r²SCAN gives MgRuSb in P4/nmm a bandwidth of hyperbolic dispersion of 0.00 eV and a mean interband ε″ (800–2500 nm) of 8.8.
r²SCAN gives MgNbNi$_2$ in P4/mmm a bandwidth of hyperbolic dispersion of 0.00 eV and a mean interband ε″ (800–2500 nm) of 43.
r²SCAN gives Sr$_3$Au$_2$In$_3$ in Cmcm a bandwidth of hyperbolic dispersion of 0.00 eV and a mean interband ε″ (800–2500 nm) of 33.
r²SCAN predicts that Hf$_3$AsN in Cmcm has a bandwidth of hyperbolic dispersion of 0.00 eV and a mean interband ε″ (800–2500 nm) of 35.
r²SCAN gives HfPdAg in I4mm a bandwidth of hyperbolic dispersion of 0.00 eV and a mean interband ε″ (800–2500 nm) of 12.
r²SCAN gives LaIrPd$_2$Al$_4$ in R$\bar{3}$m a bandwidth of hyperbolic dispersion of 0.00 eV and a mean interband ε″ (800–2500 nm) of 32.
r²SCAN predicts that PrPd2Ga in Pnma has a bandwidth of hyperbolic dispersion of 0.00 eV and a mean interband ε″ (800–2500 nm) of 35.
r²SCAN predicts that Ca$_4$CuGa$_3$ in Pmm2 has a bandwidth of hyperbolic dispersion of 0.00 eV and a mean interband ε″ (800–2500 nm) of 29.